Computed values

Compound; Space group; Case; Functional; Remark; Result; expt.
YZn3Co2; Cmmm; -; HSE06; -; volume 16.1 Å³ per atom; -
Li2CdPbO4; I-42m; -; PBEsol; -; volume 12.6 Å³ per atom; -
ScZrRuCu; F-43m, #216; -; r2SCAN; doubtful; mean Fermi velocity 4.609 10⁵ m/s; -
CaPdAlGe; R3m, #160; -; PET-MAD-S 1.6 (machine-learned potential); without LO-TO splitting; top optical phonon 336 cm⁻¹; -
ordered YP₀.₇₅Sb₀.₂₅; Cmmm, #65; -; PET-OMat-S (machine-learned potential); -; lowest optical phonon at the zone centre (negative if imaginary) 91.54 cm⁻¹; -
PdAuO₂; P2/m, #10; -; MACE-MPA-0 (machine-learned potential); -; volume 13.9 Å³ per atom; -
Heusler Co2FeIn; Fm-3m; -; PBEsol; -; "density of states within about 0.2 eV of the Fermi level 0.348 states/eV per atom; mean Fermi velocity 5.476 10⁵ m/s; spin polarisation near the Fermi level 22.60 %; largest spin moment on one atom 2.839 μB"; -
Cs₂PtF₄Cl₂; I4/mmm, #139; +2% [001] uniaxial strain; WC; -; volume 21.3 Å³ per atom; -
In2C3N6; R32; -; HSE06; -; mean electron mass 1.10 electron masses; -
ZrTi2S5Se; P3m1; -; r2SCAN+D3(BJ); -; volume 20.8 Å³ per atom; -
MnP-type PdGe; Pnma; -; PET-MAD-S 1.6 (machine-learned potential); -; energy of formation -0.42 eV per atom; -
InAl₂N₃; I-4m2, #119; (001)-plane biaxial strain: +0.5%; HSE06; -; calculated smallest direct gap 2.935 eV; -
ordered GaP₀.₅As₀.₅; Pmc2₁, #26; -; B3PW91; -; calculated smallest direct gap 2.141 eV; GaP0.5As0.5 (alloy, F-43m): smallest direct gap = 2.04 eV (polycrystal, 1e+17 carriers per cm³, 300 K, electroreflectance)
Pt4ZnCuAl2; Cmmm; -; r2SCAN; without LO-TO splitting; top optical phonon 312 cm⁻¹; -
ScIn2N3; Cmc21; -; PBEsol; -; calculated smallest direct gap 0.954 eV; -
MgY₂Rh₂; Immm, #71; -; LDA; -; density of states within about 0.2 eV of the Fermi level 0.533 states/eV per atom; -
Sn₆Si₅Ge; Cm, #8; -; SCAN+rVV10; doubtful: it includes the strain energy of another functional's geometry; energy of formation 0.12 eV per atom; -
Ni₂In₂SnSb; P-4m2, #115; -; PBEsol+DMFT; -; "largest lasting moment of a d shell in the paramagnet 0.044 μB; largest instantaneous moment of a d shell 0.949 μB; mass enhancement of the quasiparticles 1.118"; -
Sr6Ag3AlSn2; C2; +1% uniaxial strain along [001]; PBEsol; -; "lattice constant a 10.62 Å; lattice constant b 12.01 Å; lattice constant c 6.566 Å; density 4.815 g/cm³; mean distance to the nearest neighbour 3.041 Å; shortest distance from Ag to its first shell of neighbours 2.700 Å"; -
ordered MgNi₂As₀.₅P₁.₅; Amm2, #38; +3.6% shear deformation between [100] and [001]; rev-vdW-DF2; -; density of states within about 0.2 eV of the Fermi level 0.437 states/eV per atom; -
CdLa₂PbO₆; R3, #146; -; PBEsol; -; bulk modulus 102 GPa; -
Sc₂AlF₉; P-3m1, #164; (0001)-plane biaxial strain: -2.4%; HSE06; -; calculated band gap 8.98 eV; -
BeCu2BrCl3; Cm; -0.8% biaxial strain in the (010) plane; HSE06; -; "longest distance from Be to its first shell of neighbours 2.202 Å; strain normal to the (010) plane 0.777 %"; -
ordered Sn₂.₅Ge₀.₅Si₂C; Cm, #8; under biaxial strain of +2% in the (001) plane, other dimensions fixed; rMS-RPBEl; -; calculated band gap 0.00 eV; -
Ti₃AuN; Pm-3m, #221; under biaxial strain of +3% in the (001) plane, other dimensions fixed; r2SCAN; -; "mean distance to the nearest neighbour 2.262 Å; shortest distance from N to its first shell of neighbours 2.058 Å; longest distance from N to its first shell of neighbours 2.120 Å"; -
LaZnPO; R-3m; -; r2SCAN+D3(BJ); -; volume 18.2 Å³ per atom; -
columbium carbide (NbC); Cmcm, #63; -; HSEsol; -; calculated band gap 0.00 eV; NbC (phase not stated): band gap = 0 eV (a metal, no gap)
moncheite (platinum ditelluride); -; -1% [11-20] uniaxial strain; r2SCAN-L; -; "density of states within about 0.2 eV of the Fermi level 0.390 states/eV per atom; mean Fermi velocity 4.722 10⁵ m/s; energy relative to the unstrained cell 0.747 meV/atom; uniaxial stress, positive in tension -0.930 GPa"; -
IrRh2Zn; I4/mmm; -; SevenNet-0 (machine-learned potential); doubtful: it relaxed to a cell whose proportions differ from the given one's by over 8%; volume 14.3 Å³ per atom; -
CsMgH₂F; P4/mmm, #123; -; PBEsol; -; elastic Debye temperature 387.0 K; -
SnCdTe₂; P3m1, #156; under biaxial strain of +3% in the (0001) plane, other dimensions fixed; r2SCAN+rVV10; -; lowest optical phonon at the zone centre (negative if imaginary) 15.65 cm⁻¹; -
cubic manganese hexafluorozirconate; -; -; DD-r2SCANH; -; calculated band gap 9.63 eV; -